Calculated properties

Y3CoFe3O10 in C2/m by r²SCAN -> shear modulus of elasticity 66 GPa, modulus of elasticity in tension 175 GPa
Ga5Al3As8 in P-4 by r²SCAN -> shear modulus of elasticity 47 GPa, modulus of elasticity in tension 115 GPa
TiV2C in P4/nmm by r²SCAN -> shear modulus of elasticity 87 GPa, modulus of elasticity in tension 227 GPa
ErMn2Ge2 in I4/mmm by r²SCAN -> shear modulus of elasticity 50 GPa, modulus of elasticity in tension 125 GPa
MgMn2Se3 in P63/mcm by r²SCAN -> shear modulus of elasticity 34 GPa, modulus of elasticity in tension 88 GPa
MgBe2H6 in C2/c by r²SCAN -> shear modulus of elasticity 26 GPa, modulus of elasticity in tension 62 GPa
NdY2ZrCr6Mn2Al6C6 in Cm by r²SCAN -> shear modulus of elasticity 99 GPa, modulus of elasticity in tension 234 GPa
Na2ZnGe in P63/mmc by r²SCAN -> shear modulus of elasticity 27 GPa, modulus of elasticity in tension 62 GPa
Ti10Cr2Mn5C2 in I4/mmm by r²SCAN -> shear modulus of elasticity 69 GPa, modulus of elasticity in tension 171 GPa
Ba2Mn2Co4Ni4Be3Si3As4 in I4/mmm by r²SCAN -> shear modulus of elasticity 48 GPa, modulus of elasticity in tension 125 GPa
tetragonal LiBO2 by r²SCAN -> shear modulus of elasticity 121 GPa, modulus of elasticity in tension 294 GPa
Cu2Mn3Se4 in P-43m by r²SCAN -> shear modulus of elasticity 18 GPa, modulus of elasticity in tension 49 GPa
Ti2MnSb3 in P63/mmc by r²SCAN -> shear modulus of elasticity 46 GPa, modulus of elasticity in tension 114 GPa
CoB2O3F(NO3) in R3 by r²SCAN+U+rVV10 -> shear modulus of elasticity 24 GPa, modulus of elasticity in tension 61 GPa
YCo2Cu3 in Cmmm by r²SCAN -> shear modulus of elasticity 54 GPa, modulus of elasticity in tension 143 GPa
TiTa2Co9 in P-3m1 by r²SCAN -> shear modulus of elasticity 79 GPa, modulus of elasticity in tension 213 GPa